First-principles data

With transition-state theory on HSE06-D3(BJ)//r²SCAN+rVV10 with a CCSD(T) cluster correction, we obtain for the reaction O-GaMe2* + glycol → O-GaMe(OCH2CH2OH)* + CH4 (co-reactant's ligand exchange; following O-H* + GaMe3 → O-GaMe2* + CH4; the grafted Ga is bonded to one O and one OH of the surface) on hydroxylated α-cristobalite SiO₂(101) (single silanols, 4.9 OH/nm²) (1.63 nm² surface cell) (remark: r2SCAN+rVV10 missed its lab check on barriers) a log10(k/s⁻¹) from the adsorbed state at 100 °C of -6.4, a log10(k/s⁻¹) from the adsorbed state at 200 °C of -2.5, a log10(k/s⁻¹) from the adsorbed state at 300 °C of 0.0 and a log10(k/s⁻¹) from the adsorbed state at 400 °C of 1.8. With transition-state theory on ωB97M-V//r²SCAN+rVV10, we obtain for the reaction N-H* + Sb(OEt)3 → N-Sb(OEt)2* + EtOH (first ligand exchange) on β-Si3N4(0001) with 6.0 NH2 and 6.0 NH per nm² (1.50 nm² cell) (remark: r2SCAN+rVV10 missed its lab check on barriers) a log10(k/s⁻¹) from the adsorbed state at 100 °C of 0.7, a log10(k/s⁻¹) from the adsorbed state at 200 °C of 3.2, a log10(k/s⁻¹) from the adsorbed state at 300 °C of 4.9 and a log10(k/s⁻¹) from the adsorbed state at 400 °C of 6.0.